Simulation summary

cleavage of free AuCl(PH3)⁺ into Au(PH3) and Cl with the charge retained on the Cl fragment by ωB97M-V//ωB97X-D3(BJ) (remark: not checked against measurements) -> energy of dissociation at 0 K 7.99 eV
ScCl3(PH3)⁺ → ScCl3⁺ + PH3 (gas phase) by ωB97M-V//ωB97X-D3(BJ) (remark: not checked against measurements) -> energy of dissociation at 0 K 1.77 eV
gas-phase dissociation SeMe(CF3)⁻ (in loosely held pieces) → SeMe + CF3⁻ by ωB97M-V//ωB97X-D3(BJ) (remark: not checked against measurements) -> energy of dissociation at 0 K 1.15 eV
Br⁻ formation from gas-phase YBr2(NH2)⁻ by neutral loss of YBr(NH2) by ωB97M-V//ωB97X-D3(BJ) (remark: not checked against measurements) -> energy of dissociation at 0 K 2.53 eV
gas-phase dissociation Ru(allyl)Br⁻ → RuBr + allyl⁻ by ωB97M-V//ωB97X-D3(BJ) (remark: not checked against measurements; unsure, as CCSD(T) disagrees) -> energy of dissociation at 0 K 4.20 eV
gas-phase dissociation SiCpF⁺ → SiF⁺ + Cp by ωB97M-V//ωB97X-D3(BJ) (remark: not checked against measurements) -> energy of dissociation at 0 K 2.21 eV
gas-phase dissociation InMe(SiMe3)⁺ → InMe⁺ + SiMe3 by ωB97M-V//ωB97X-D3(BJ) (remark: not checked against measurements) -> energy of dissociation at 0 K 3.19 eV
the gas-phase dissociation Ga(O)H⁺ → GaH + O⁺ by ωB97M-V//ωB97X-D3(BJ) (remark: not checked against measurements) -> energy of dissociation at 0 K 8.22 eV
the gas-phase dissociation TiHCl3⁺ (rearranged) → TiCl3⁺ + H by ωB97M-V//ωB97X-D3(BJ) (remark: not checked against measurements) -> energy of dissociation at 0 K 2.25 eV
gas-phase dissociation BMe(NH3)⁺ → BMe + NH3⁺ by ωB97M-V//ωB97X-D3(BJ) (remark: not checked against measurements) -> energy of dissociation at 0 K 4.53 eV
gas-phase dissociation AsMe2⁺ → AsMe⁺ + CH3 by ωB97M-V//ωB97X-D3(BJ) (remark: not checked against measurements) -> energy of dissociation at 0 K 3.26 eV
gas-phase dissociation MoMe(CO)2⁺ → Mo(CO)2 + CH3⁺ by ωB97M-V//ωB97X-D3(BJ) (remark: not checked against measurements; a ground state's spin is unsure) -> energy of dissociation at 0 K 5.34 eV
gas-phase dissociation HMe-amd⁺ → CH3NCCH3 + NHMe⁺ (rearranged), parent molecule: N,N'-dimethylacetamidine by ωB97M-V//ωB97X-D3(BJ) (remark: not checked against measurements) -> energy of dissociation at 0 K 2.01 eV
the gas-phase dissociation GaMe(SH)⁻ → GaMe + SH⁻ by ωB97M-V//ωB97X-D3(BJ) (remark: not checked against measurements) -> energy of dissociation at 0 K 1.40 eV
the gas-phase dissociation CrO2Br2⁻ → CrOBr2⁻ + O by ωB97M-V//ωB97X-D3(BJ) (remark: not checked against measurements; unsure, as CCSD(T) disagrees; the double hybrid and the other functionals disagree) -> energy of dissociation at 0 K 4.48 eV
the gas-phase dissociation SnCl3(NHtBu)⁻ → SnCl2(NHtBu)⁻ + Cl by ωB97M-V//ωB97X-D3(BJ) (remark: not checked against measurements) -> energy of dissociation at 0 K 2.16 eV